Simulation summary

Crystal	Case	Theory	Remark	Result
Hf-site-substituted SrHfO3 in the perovskite structure (1 Ge per 8 f.u.)	relaxed to zero stress, P-1 symmetry, referred to the pseudocubic cell with a ≤ b ≤ c	DFT (PBEsol)	not checked against measurements; functionals give different space groups	cell length a 4.037 Å; lattice parameter b 4.041 Å; cell length c 4.043 Å; V/f.u. 65.96 Å³; mean metal–anion–metal bridging angle between octahedra 159.1 deg; max(abs(α − 90°), abs(β − 90°), abs(γ − 90°)) 0.1 deg
vacancy-compensated Ti-doped Zn0.67Mg0.33O in the layered hexagonal phase, kept flat, with 4.17% Ti and 4.17% vacancies per cation site	0 GPa, Zn28Mg16Ti2O48 quasirandom supercell, single configuration	r2SCAN meta-GGA	not checked against measurements	a-axis lattice parameter 3.443 Å; c-axis length 4.360 Å
ZB GaN containing 8.33% calcium and 4.17% niobium (cation basis)	0 GPa, Ga42Ca4Nb2N48 quasirandom supercell, single configuration	DFT (PBEsol)	not checked against measurements	a-axis lattice parameter 4.572 Å
zinc blende AlN with Li on 8.33% of the cation sites and Ti on 16.7% of the cation sites	stress-free, one quasi-random Al36Ti8Li4N48 cell	r²SCAN+rVV10	not checked against measurements	a-axis lattice parameter 4.418 Å